crystal; space group; system; method; result
ZrTiS2Se2; P3m1; -2% (0001) biaxial strain; PBE+D3(BJ); cell volume per atom 21 Å3/atom
YPt2Si2; P4/nmm; -; PBEsol; DOS within ~0.2 eV of E_F 0.487 states/eV per atom